First-principles data

We ran PET-OMat-S (machine-learned potential) on TiAlH6 (R-3) (remark: doubtful: it relaxed to a cell whose proportions differ from the given one's by over 8%) and found that its ΔHf is 0.07 eV per atom.

We ran PET-OMat-S+D3(BJ) (machine-learned potential) on InAlP2 (P3m1) (at 1 GPa) and found that its softest optical mode frequency at q = 0 (negative if unstable) is 68.89 1/cm, its lattice thermal conductivity at 300 K, averaged over x, y and z is 33.83 W/m·K, its in-plane (⊥ c) lattice thermal conductivity at 300 K is 37.71 W/m·K, its c-axis component of the lattice thermal conductivity tensor at 300 K is 26.05 W/m·K and its average κL at 300 K (isotopically pure) is 33.93 W/m·K.

When trigonal ReNiPdSe6 (rhenium nickel palladium selenide) (P312, #149) is calculated with r²SCAN+rVV10 (remark: without LO-TO splitting), the maximum zone-center phonon frequency (no LO-TO splitting) is 239 1/cm.

When Cu3In2GaO6 (C2/m) is calculated with r2SCAN, the atomic volume is 12.7 Å^3/atom.

We ran WC on trigonal PdAg2F6 (palladium silver fluoride) (P-31m, #162) (remark: doubtful: it includes the strain energy of another functional's geometry) and found that its ΔHf is -1.20 eV per atom.

When KGaSe2 (C2/c) is calculated with PET-OMAD-S (machine-learned potential), the Hill shear modulus is 7.69 GPa, the Hill-averaged Young's modulus is 19.81 GPa, the polycrystalline Poisson's ratio ν (Hill average) is 0.288, the polycrystalline longitudinal sound velocity is 2.603 km/s, the polycrystalline shear wave velocity is 1.420 km/s and the θD from elastic constants is 153.4 K.

We ran HSE06 on triclinic AlGaIn2PSb3 (P1, #1) and found that its calculated band gap is 0.93 eV.

When tetragonal CsH2I4Na (I422, #97) is calculated with HSE06, the calculated direct gap Eg,dir is 3.888 eV and the direction-averaged hole mass mh (harmonic mean) is 0.856 m0.